NbMn3Rh4 [P4/mmm] by DFT-r2SCAN → magnetic moment per atom 1.77 μ_B/atom
Na6CoF8 [Fm-3m] by r2SCAN+U → magnetic moment per atom 0.20 μ_B/atom
MoCoNi14 [Amm2] by DFT-r2SCAN → magnetic moment per atom 0.60 μ_B/atom
Li2CrP2O7 [P21] by r2SCAN+U → magnetic moment per atom 0.33 μ_B/atom
CaPdF5 [Immm] by DFT-r2SCAN → magnetic moment per atom 0.00 μ_B/atom
BaCuO2(O2) [P-1] by DFT-r2SCAN → magnetic moment per atom 0.00 μ_B/atom
HfTcCoSn [F-43m] by DFT-r2SCAN → magnetic moment per atom 0.00 μ_B/atom
TiTa2Nb [F-43m] by DFT-r2SCAN → magnetic moment per atom 0.31 μ_B/atom
Sr2FeReO6 (strontium iron rhenium oxide) [C2/m] by r2SCAN+U → magnetic moment per atom 0.30 μ_B/atom [observed: Sr2FeReO6 (double perovskite, I4/m): saturation moment per atom 0.27 μB (4.2 K)]
SrCu4F12 [Im-3] by DFT-r2SCAN → magnetic moment per atom 0.00 μ_B/atom
LiEuBi [Pnma] by r2SCAN+rVV10 → magnetic moment per atom 2.33 μ_B/atom
CrNi3Pt [C2/m] by DFT-r2SCAN → magnetic moment per atom 0.43 μ_B/atom
Na3La2UTe6 [C2/m] by r2SCAN+rVV10 → magnetic moment per atom 0.00 μ_B/atom
CoRh2Pt [I-4m2] by DFT-r2SCAN → magnetic moment per atom 0.74 μ_B/atom
Cu3Mo2O9 [P-1] by DFT-r2SCAN → magnetic moment per atom 0.00 μ_B/atom
Nb4V2Mo3 [P-3m1] by DFT-r2SCAN → magnetic moment per atom 0.20 μ_B/atom
NaMnHfS4 [Cm] by DFT-r2SCAN → magnetic moment per atom 0.57 μ_B/atom
BiIn2CrS6 [P21/m] by r2SCAN+rVV10 → magnetic moment per atom 0.00 μ_B/atom
Cr2ZrSbO8 [Cmmm] by r2SCAN+U → magnetic moment per atom 0.42 μ_B/atom
La2MgCrO6 [P-1] by r2SCAN+U → magnetic moment per atom 0.00 μ_B/atom
Ag3CuSb3Se8 [R-3m] by DFT-r2SCAN → magnetic moment per atom 0.08 μ_B/atom
La2Ni3RhGe4 [P-4m2] by DFT-r2SCAN → magnetic moment per atom 0.06 μ_B/atom
MoCo2Ir [Cmcm] by DFT-r2SCAN → magnetic moment per atom 0.00 μ_B/atom
CaLa4Y [P4/mmm] by DFT-r2SCAN → magnetic moment per atom 0.00 μ_B/atom